Within GGA-PBEsol, ordered Y$_3$GaSe$_{4.5}$S$_{1.5}$ [P1] (remark: doubtful) is found to have a conduction-band effective mass of 0.51 m₀.

the (100) NbNiRh surface [Amm2] (film thickness 9.6 Å) was studied in DFT-LDA (remark: doubtful: it includes the strain energy of another functional's geometry), where its surface energy σ equals 2.7 J/m^2.

Within r2SCAN meta-GGA, Hg on the Zn site in ordered Mg$_{0.75}$Zn$_{0.25}$Pt [C2/m] (1 out of 4) is found to have an a-axis length of 5.864 Å, a lattice parameter b of 5.857 Å, a unit-cell parameter c of 7.724 Å, an avg. dopant–NN distance (12 neighbors) of 2.843 Å and a lattice volume change on a per-atom basis of 1.725 %.

Al$_2$In$_2$N$_3$P [P3m1] was studied in OFR2, where its density of states within about 0.4 eV of the Fermi energy equals 0.147 states/eV per atom.

IrNi [R$\bar{3}$m] was studied in r2SCAN+rVV10, where its calculated bandgap equals 0.0 eV.

Within LDA+U, F$_5$KMnRb [Pmmm] is found to have a net magnetization of 0.5 μB/atom.

Within r2SCAN+rVV10, the (100) Ni$_3$Sn surface [I4/mmm] (film thickness 7.5 Å) is found to have a vacuum work function of 4.7 eV.

Within SOGGA, ordered ZrSi$_{0.5}$Ge$_{0.5}$O$_4$ [I$\bar{4}$m2] (remark: doubtful) is found to have a conduction-band effective mass of 1.46 m₀.

Within r2SCAN+D3(BJ), a two-dimensional crystal of I$_4$LiSc [C2/m] (layer count 1) is found to have an E$_{vac}$ − E$_{VBM}$ of 6.4 eV.

Within GGA-PBEsol, AsGa$_3$InN$_3$ [Cm] is found to have a density of states within about 0.4 eV of the Fermi energy of 0.072 states/eV per atom.

Ca on the Sr site in orthorhombic O$_3$SnSr [Pnma] (1 out of 8) was studied in HSE06 hybrid DFT, where its substitutional energy equals 0.1 eV.

Mg on the Nb site in MAX-phase CGaNb$_2$ (1 out of 16) was studied in GGA-PBEsol, where its substitutional energy equals 1.7 eV.